DFT results

Within DFT-HSE06, Ti₂SnN (titanium tin nitride) in P6₃/mmc is found to have a calculated bandgap of 0.00 eV. A neutral Rh-on-Ir antisite (Rh_Ir) in Ta-Mn-Ir-Rh compound TaMnIrRh in I4̄m2 (32-atom supercell) was studied in DFT-r2SCAN (remark: doubtful: it relaxed to a cell whose proportions differ from the given one's by over 8%), where its electronic density of states near the Fermi level (within about 0.4 eV) equals 0.481 states/eV per atom, its cell spin magnetic moment equals 0.000 Bohr magnetons and its highest spin magnetic moment among all atomic sites equals 4.052 Bohr magnetons. Within PET-OMAD-S (machine-learned potential), the (110) surface of LuZn2 in Imma (9.1 Å film) is found to have a surface formation energy of 1.42 J/m^2. Substitutional Zr on the Ti site (Zr_Ti) in Ti-Mo-Ru compound Ti₂Mo₂Ru in I4/mmm (1 out of 10) was studied in TM (remark: doubtful: it includes the strain energy of another functional's geometry), where its substitution energy equals 0.45 eV. Within DFT-PBEsol, LaY4 in R-3m is found to have an electronic density of states near the Fermi level (within about 0.4 eV) of 1.499 states/eV per atom. Ti substituting for Bi (site 1 of 2) in Bi3Se4 in R-3m (1 in 12) was studied in HSE12s, where its cell spin magnetic moment equals 2.134 Bohr magnetons and its highest spin magnetic moment among all atomic sites equals 1.653 Bohr magnetons. Within DFT-PBEsol, a (100)-oriented surface of Ba₂TaS₂Se₂ in I4/mmm (film thickness 7.2 Å) is found to have an electronic density of states near the Fermi level (within about 0.2 eV) of 0.465 states/eV per atom. A (112̄0)-oriented surface of CdZn₃Se₂Te₂ in R3m (film thickness 4.2 Å) was studied in vdW-DF3-opt1, where its IP equals 5.74 eV. A (0001)-oriented surface of Ni-Zn-Al compound Ni₂ZnAl₂ in P3̄m1 (film thickness 9.7 Å) was studied in DFT-PBEsol, where its E_vac − E_F equals 4.34 eV. A (010)-oriented surface of La₂FeCoCGe₂ in Cm (film thickness 8.0 Å) was studied in PET-OMat-S (machine-learned potential), where its surface formation energy equals 1.41 J/m^2. In₅N₃P₂ in R3m was studied in r2SCAN+D3(BJ)-ATM, where its ΔH_f equals -0.05 eV per atom. The (010) surface of Hf6VZn5 in Cmmm (6.9 Å film) was studied in DFT-r2SCAN, where its calculated bandgap equals 0.00 eV. TlPtAsO₆ in P312 was studied in DFT-PBEsol, where its ΔH_f equals -0.91 eV per atom. A (100)-oriented surface of Co-Pt-Ni compound CoPt₄Ni₄ in I4/mmm (film thickness 15.8 Å) was studied in r2SCAN+rVV10, where its E_vac − E_F equals 4.84 eV. Within HISS+SOC, a (110)-oriented surface of Pb₄SnSe₅ (lead tin selenide) in C2/m (film thickness 8.1 Å) is found to have an IP of 5.18 eV. the Mg-La-Ag compound Mg₃La₄Ag in P4/mmm was studied in DFT-HSE06, where its electronic density of states near the Fermi level (within about 0.4 eV) equals 0.839 states/eV per atom. NaVO₂F₂ in P2₁ was studied in DFT-HSE06, where its unit-cell edge length a equals 6.466 Å, its lattice constant b equals 3.510 Å and its lattice constant c equals 7.251 Å. CoPt4Cu7 in P2/m was studied in DFT-PBEsol, where its electronic density of states near the Fermi level (within about 0.4 eV) equals 0.684 states/eV per atom, its spin polarisation in the vicinity of the Fermi level equals -27.98 %, its highest spin magnetic moment among all atomic sites equals 1.823 Bohr magnetons and its mixing enthalpy with respect to Cmmm Co₅Cu₇ and Cmmm Pt₅Cu₇ equals -28.69 meV per atom. A neutral Se vacancy defect (Vac_Se) in Zn₇S₅Se₂ in Imm2 (relative to the pure elements, supercell of 28 atoms) was studied in PET-OMat-S (machine-learned potential), where its defect formation energy equals 3.47 eV. Within r2SCAN+SOC, the (110) surface of Li2PtAl in F-43m (6.4 Å film) is found to have an E_vac − E_F of 3.80 eV. A neutral Zn-on-Mo antisite (Zn_Mo) in Mo-Pd-Zn compound MoPd₆Zn in P4/mmm (32-atom supercell) was studied in DFT-r2SCAN, where its average outward relaxation of the first-neighbor shell around the defect equals 0.021 Å and its maximum host-atom displacement Δr_max equals 0.031 Å. the Ca-Nb-Ir-Al compound CaNbIr₂Al in I4̄m2 was studied in DFT-r2SCAN, where its cell volume per atom equals 19.3 Å3/atom. The (001) surface of scheelite-type ScVO4 in I41/a (13.2 Å film) was studied in DFT-HSE06, where its surface formation energy equals 0.52 J/m^2. Within DFT (LDA), Heusler MgNi₂In in Fm3̄m is found to have an electronic density of states near the Fermi level (within about 0.4 eV) of 0.594 states/eV per atom.